crystal; symmetry; experiment; functional; bulk modulus [GPa]
HgTe; F-43m; bulk modulus = 42.3 GPa (zincblende); r2SCAN; 40